First-principles data

## gaseous Mo(MeCp)(NO)⁻, quartet, anion of: (methylcyclopentadienyl)(nitrosyl)molybdenum
ωB97X-D3(BJ) results
stockholder (Hirshfeld) charge on Mo: 0.13 e
methylcyclopentadienyl ligand charge (Hirshfeld): -0.48 e
Hirshfeld charge on the nitrosyl ligand: -0.65 e
Hirshfeld spin on Mo: 2.86
Hirshfeld spin population (Nα − Nβ) of the CpMe moiety: 0.34
Hirshfeld spin population on the nitrosyl ligand: -0.20

## shorted FeCAP made of (111)-oriented Pca21 Hf0.5Zr0.5O2 and Ru(0001) electrodes, 6 cation planes thick, ordered alloy, hcp Ru strained to fit the film, abrupt single-domain model, polarization counted from cubic fluorite, with 1/2 O removed and 1/2 F added for each outermost cation at its top interface, polarized toward the top interface
PBEsol with a finer k-mesh on r²SCAN+rVV10 geometries results
remark: the same calculation in HSE06 missed its lab check
electron injection barrier at the electrode from which the polarization points away: 1.52 eV
φBn at the interface where P points from the film into the electrode: 1.60 eV
Φp (P pointing away from the interface): 2.47 eV
hole barrier height for polarization directed toward the interface: 2.39 eV

## amorphous In-Ga mixed oxide with a molar In-to-Ga ratio of 1:1, O atom (bonded to 3 Ga; 3.48 Å from the defect) at an O vacancy holding two H (charge +2; as one H on metal and a hydroxyl; the missing O was bonded to 1 In and 2 Ga; nearest metals In at 2.0 Å, Ga at 2.2 Å, Ga at 2.2 Å, Ga at 3.2 Å and In at 3.3 Å)
HSE06 on r²SCAN geometries results
remark: such values missed their lab check; a learned potential made the glass; the structure isn't a minimum in HSE06
electric quadrupole coupling constant C_Q of the O-17 nucleus: 6.17 MHz

## F-43m InP containing 7.3×10²⁰ cm⁻³ of C_In defects (3.7% of In sites), periodic array of neutral dopants, at the undoped r2SCAN+rVV10 lattice, site symmetry 3m, no spin-orbit coupling
TASK on r²SCAN geometries results
remark: not checked against measurements; another form is close in energy, and other methods may prefer it; the conduction band edge is ill-defined
doping-induced energy shift of the lowest sublevel of the split minority-spin conduction band minimum: -0.715 eV
spectral weight of the lowest level of the split conduction band edge (minority spin): 15 %
doping-induced shift of the second-lowest level of the split conduction band edge (minority spin): -0.368 eV
minority-spin spectral weight carried by the second-lowest level arising from the splitting of the conduction band minimum (CBM): 26 %
shift on doping of the third-lowest level into which the conduction band edge splits (minority spin): 0.306 eV
spectral weight of the third-lowest level into which the conduction band edge splits (minority spin): 51 %